Calculated properties

With TASK, we obtain for BaZrN₂ (I4̄2d) a hole mass (harmonic mean over directions) of 0.983 m_e.

With r²SCAN, we obtain for KTlI₂ (R3m) a hole mass (harmonic mean over directions) of 1.282 m_e.

With PBEsol, we obtain for BaGa₂Te₄ (Cccm) a hole mass (harmonic mean over directions) of 0.281 m_e, a shear modulus (Hill average) of 13.92 GPa, a Young's modulus (Hill average) of 34.88 GPa, a Poisson's ratio (Hill average) of 0.253 and a longitudinal speed of sound in a polycrystal of 2.764 km/s.

With r²SCAN, we obtain for YSc2AlN4 (R3m) a hole mass (harmonic mean over directions) of 0.427 m_e.